DFT results

| formula | space group | method | calculated minimum direct band gap [eV] |
|---|---|---|---|
| triclinic CuGa2O3(OH) | #1 | HSE06 hybrid DFT | 2.50 |